Calculated properties

[r²SCAN] YMg₃Ca₂ (space group P4/mmm), (110) slab, slab thickness = 10.8 Å: surface energy γ = 0.7 J/m^2
[PET-OMAD-S (machine-learned potential)] AuLaS₂ (space group R3̄m), (101̄0) slab, slab thickness = 7.7 Å: surface energy γ = 0.4 J/m^2
[HSE] ScAl2Si2 (space group P-3m1), (0001) surface, 12.3 Å film (remark: doubtful: it includes the strain energy of another functional's geometry): surface energy γ = 1.0 J/m^2
[HSE] CaIrFeGe2 (space group I-4m2), (100) surface, 6.1 Å film (remark: doubtful: it includes the strain energy of another functional's geometry): surface energy γ = 1.1 J/m^2
[GGA-PBEsol] Co₂NbB₂ (space group Cmc2₁), (010) slab, slab thickness = 4.7 Å: surface energy γ = 3.5 J/m^2
[HSE] Ni₂Zr₂Sb (space group P4/mbm), (101) slab, slab thickness = 9.6 Å (remark: doubtful: it includes the strain energy of another functional's geometry): surface energy γ = 1.7 J/m^2
[GGA-PBEsol] Ag₄HfMg₅ (space group P4/mmm), (110) slab, slab thickness = 6.7 Å: surface energy γ = 1.1 J/m^2
[GGA-PBEsol] Bi₃AsTe₃ (space group P2₁/m), (010) slab, slab thickness = 6.5 Å: surface energy γ = 0.4 J/m^2
[SevenNet-l3i5 (machine-learned potential)] BiAu (space group Fm3̄m), (110) slab, slab thickness = 14.4 Å: surface energy γ = 0.5 J/m^2
[r²SCAN] Ga₃P₂As (space group C2/m), (001) slab, slab thickness = 10.0 Å: surface energy γ = 1.1 J/m^2
[r²SCAN] Ba2PtPd (space group P21/m), (010) surface, 4.6 Å film: surface energy γ = 0.5 J/m^2
[GGA-PBEsol] FeCoNi3 (space group Cmcm), (110) surface, 13.8 Å film: surface energy γ = 3.0 J/m^2
[HSE12s] Pt₂Fe (space group I4/mmm), (001) slab, slab thickness = 5.7 Å (remark: doubtful: it includes the strain energy of another functional's geometry): surface energy γ = 1.3 J/m^2
[HSE] Sr5Ga2 (space group C2/c), (001) surface, 8.1 Å film (remark: doubtful: it includes the strain energy of another functional's geometry): surface energy γ = 0.5 J/m^2
[HSE] SnIrCa (space group P6̄2m), (101̄0) slab, slab thickness = 12.4 Å (remark: doubtful: it includes the strain energy of another functional's geometry): surface energy γ = 1.1 J/m^2
[r2SCAN+D3(BJ)] Zn₄HgSTe₄ (space group Imm2), (100) slab, slab thickness = 8.5 Å (remark: doubtful: it includes the strain energy of another functional's geometry): surface energy γ = 0.4 J/m^2